Calculated properties

| Crystal | Symmetry | Method | Remark | Energy of mixing from SiO2 and GeO2 in the P6322 structure [meV/atom] |
|---|---|---|---|---|
| GeO4Si | P6_3, no. 173 | r2SCAN+rVV10 | doubtful: it includes the strain energy of another functional's geometry | 13.02 |